r²SCAN gives orthorhombic SrAgGa₂ (Cmcm) a Bader volume averaged over Sr sites of 18.7 Å^3, a Bader volume averaged over Ag sites of 24.1 Å^3 and a Bader volume averaged over Ga sites of 22.5 Å^3.